Computed values

Crystal  Space group  Method  Remark  Result
δ-AuSn  P6_3/mmc, hexagonal  DFT-PBEsol  not checked against measurements  electron-phonon coupling strength λ 0.484; transport electron-phonon coupling constant λtr along a 0.478; λtr along the c axis 0.556; logarithmic mean phonon energy, ω_log 6.81 meV
Ti3B4  Immm  RPBE  not checked against measurements  electron-phonon coupling strength λ 0.216; transport electron-phonon coupling constant λtr along a 0.250; transport electron-phonon coupling constant λtr along b 0.237; λtr along the c axis 0.222; logarithmic mean phonon energy, ω_log 43.6 meV
half-Heusler MgPdSb  F-43m  DFT-PBEsol  not checked against measurements  electron-phonon coupling strength λ 0.333; transport lambda from the Eliashberg transport spectral function, 2∫α²_trF(ω)/ω dω 0.332; logarithmic mean phonon energy, ω_log 13.1 meV
tetragonal LaPd2Si2  I4/mmm, tetragonal  DFT-r2SCAN  not checked against measurements  electron-phonon coupling strength λ 0.409; transport electron-phonon coupling constant λtr along a 0.500; λtr along the c axis 0.384; logarithmic mean phonon energy, ω_log 15.1 meV